DFT results

r²SCAN run on TiAu4Al (#12) finished: average interband contribution to Im(ε) in the 800–2500 nm range = 29
r²SCAN run on HfTiAl (P63/mmc) finished: average interband contribution to Im(ε) in the 800–2500 nm range = 24
r²SCAN run on TiTa2Rh9 (#123) finished: average interband contribution to Im(ε) in the 800–2500 nm range = 34
r2SCAN+rVV10 run on Y4C2Se (#166) finished: average interband contribution to Im(ε) in the 800–2500 nm range = 9.2
r²SCAN run on Ba3Sn2Ge2 (#71) finished: average interband contribution to Im(ε) in the 800–2500 nm range = 16
r²SCAN run on La2RhPt7Ge (#38) finished: average interband contribution to Im(ε) in the 800–2500 nm range = 47
r²SCAN run on Mg6ZnSn (P4/mmm) finished: average interband contribution to Im(ε) in the 800–2500 nm range = 45
r²SCAN run on BaMgIrIn2 (#123) finished: average interband contribution to Im(ε) in the 800–2500 nm range = 9.2
r²SCAN run on Pd5Si (#12) finished: average interband contribution to Im(ε) in the 800–2500 nm range = 49
r²SCAN run on Y4PtZn2Al (#166) finished: average interband contribution to Im(ε) in the 800–2500 nm range = 30
r²SCAN run on ScNbSnC (#186) finished: average interband contribution to Im(ε) in the 800–2500 nm range = 23
r²SCAN run on dhcp iron monohydride finished: average interband contribution to Im(ε) in the 800–2500 nm range = 24